Relaxed structures from a DFT study of the aqueous oxidation of the Si-H bond of Si-H at a corner of a ten-atom cage cut from silicon and capped with H, as on a (111) face (a cluster model of silicon) by ClO⁻; 3 further explicit waters

They can include metastable forms and fragments. Learned potentials proposed many of the starting structures.

The reactants' complex (1 Cl, 22 H, 4 O and 10 Si atoms, charge -1, singlet), relaxed in B3LYP-D4 in a continuum of water:
37
pbc="F F F"
Si -2.076 1.258 -0.413
Si 0.099 2.092 -0.66
Si 1.743 0.831 0.433
Si 1.614 -1.409 -0.241
Si -0.504 -2.376 0.008
Si -2.132 -1.013 -0.978
Si -1.676 -1.083 -3.285
Si 0.464 -0.21 -3.707
H 0.751 -0.26 -5.172
Si 0.574 2.014 -2.959
Si 2.079 -1.458 -2.545
O -0.893 -0.118 2.136
Cl -2.368 -0.689 2.758
O -0.684 2.214 3.328
O 0.949 -1.35 3.547
O 0.957 0.914 5.21
H -2.883 1.95 -1.467
H -2.711 1.602 0.88
H 0.162 3.512 -0.201
H 3.071 1.353 -0.008
H 1.688 0.99 1.907
H 2.645 -2.22 0.472
H -0.81 -2.822 1.387
H -0.467 -3.619 -0.827
H -3.497 -1.578 -0.758
H -2.683 -0.29 -4.046
H -1.738 -2.484 -3.792
H 1.934 2.56 -3.232
H -0.404 2.849 -3.714
H 2.076 -2.865 -3.038
H 3.429 -0.89 -2.82
H -0.15 2.802 2.775
H -0.762 1.352 2.807
H 0.231 -0.929 2.975
H 0.554 -2.158 3.903
H 1.015 0.062 4.722
H 0.401 1.467 4.616

The products' complex (1 Cl, 22 H, 4 O and 10 Si atoms, charge -1, singlet), relaxed in B3LYP-D4 in a continuum of water:
37
pbc="F F F"
Si 0.768 -3.325 2.19
Si 2.245 -2.903 0.417
Si 1.249 -3.553 -1.605
Si -0.737 -2.346 -1.928
Si -2.203 -2.807 -0.156
Si -1.222 -2.128 1.864
Si -0.771 0.175 1.755
Si 0.73 0.636 0.001
H 0.876 2.784 -0.81
Si 2.702 -0.602 0.329
Si -0.29 -0.039 -2.009
O 1.126 2.266 0.003
Cl 0.168 3.811 -2.447
O -2.316 3.362 -0.528
O 0.323 6.044 -0.136
O -0.544 3.937 1.578
H 0.471 -4.783 2.265
H 1.399 -2.921 3.478
H 3.514 -3.659 0.625
H 2.189 -3.297 -2.732
H 0.953 -5.013 -1.579
H -1.366 -2.765 -3.215
H -3.489 -2.085 -0.361
H -2.5 -4.267 -0.11
H -2.158 -2.395 2.995
H -2.049 0.908 1.538
H -0.198 0.634 3.053
H 3.353 -0.172 1.599
H 3.654 -0.321 -0.783
H 0.594 0.243 -3.173
H -1.575 0.686 -2.207
H -1.606 3.468 -1.202
H -2.522 2.414 -0.538
H 0.03 5.435 0.576
H 0.317 5.466 -0.928
H -1.285 3.744 0.96
H 0.169 3.368 1.221

An intermediate (1 Cl, 22 H, 4 O and 10 Si atoms, charge -1, singlet), relaxed in B3LYP-D4 in a continuum of water:
37
pbc="F F F"
Si -2.058 -3.181 0.181
Si -1.353 -2.418 2.28
Si 0.99 -2.396 2.201
Si 1.648 -0.722 0.694
Si 0.845 -1.288 -1.434
Si -1.485 -1.54 -1.391
Si -2.534 0.493 -0.844
Si -1.494 1.592 0.979
H -2.246 2.543 1.857
Si -2.159 -0.223 2.555
Si 0.781 1.313 1.492
O -1.211 2.988 -0.301
Cl -0.651 4.524 0.288
O 4.344 0.307 -2.498
O 2.975 2.524 -1.595
O 0.391 2.637 -2.471
H -1.43 -4.485 -0.176
H -3.536 -3.382 0.158
H -1.803 -3.378 3.336
H 1.559 -2.087 3.545
H 1.528 -3.725 1.791
H 3.139 -0.644 0.648
H 1.476 -2.57 -1.865
H 1.225 -0.258 -2.44
H -1.946 -1.959 -2.75
H -3.933 0.177 -0.429
H -2.651 1.273 -2.111
H -3.653 -0.376 2.618
H -1.784 0.164 3.957
H 1.664 2.41 0.998
H 0.963 1.287 2.975
H 3.701 -0.254 -2.956
H 3.816 1.077 -2.175
H 2.033 2.551 -1.904
H 2.911 2.514 -0.628
H 0.153 1.8 -2.896
H -0.216 2.712 -1.69
